First-principles data

- a-InGaZnO₄ at a low density of 4.75 g/cm³, Ga atom (bonded to 4 O and 1 H; to 4 O without the defect; 2.00 Å from the defect) at interstitial H (charge -1; as H on metal; nearest metals Ga at 1.6 Å, Ga at 2.0 Å, Ga at 2.8 Å, Zn at 3.3 Å and In at 3.4 Å): r2SCAN (remark: such values missed their lab check; a learned potential made the glass; usually not the lowest form at this charge) quadrupole coupling C_Q of ⁷¹Ga -16.5 MHz, field-gradient asymmetry η 0.31